compound & space group & case & method & surface energy [J/m²] \\
\hline
cubic W$_{3}$V & #225 & (110)-oriented surface, film thickness 4.4 Å & r2SCAN & 3.36 \\
monoclinic In$_{5}$N$_{2}$As$_{2}$Sb & #8 & (010)-oriented surface, film thickness 6.0 Å & PET-MAD-S 1.6 (machine-learned potential) & 0.60 \\